DFT results

| Crystal | System | Functional | Remark | lg(r_net / s⁻¹) per site, competing pathways excluded, T = 150 °C | lg(r_net / s⁻¹) per site, competing pathways excluded, T = 250 °C | lg(r_net / s⁻¹) per site, competing pathways excluded, T = 350 °C | lg(r_net / s⁻¹) per site, competing pathways excluded, T = 450 °C |
|---|---|---|---|---|---|---|---|
| OH-terminated amorphous HfO2 (6.7 OH nm⁻²) | reaction C6H4N3* + H2O → benzotriazole + OH* at a full inhibitor layer of benzotriazole (bound by benzotriazole + OH* → C6H4N3* + H2O; 4.2 per nm²), 10 Pa gas pressure, 1.19 nm² cell | transition-state theory on ωB97M-V//r2SCAN+rVV10 | r2SCAN+rVV10 missed its lab check on layers' densities and losses; one patch of a glass that a learned potential made; the loss may only thin the layer | 2.6 | 3.4 | 3.8 | 4.0 |